Computed values

monoclinic hafnium oxide (#14), Os atom occupying a Hf lattice site, charge 0, spin 1, about C1 symmetry, nucleus: Os with 6 O at 1.94 to 2.17 Å, part of the defect and with the most spin; HSE06 hybrid DFT (remark: transition-metal guests' couplings missed their lab check; much of the isotropic part may be the PAW potential's error; the PAW potential made test molecules' isotropic parts too large; the orbital term is left out, and may be large; the isotropic part lacks core polarization; in a test radical the isotropic part was over 25% off the all-electron value); ¹⁸⁹Os isotropic hyperfine coupling constant: -300 MHz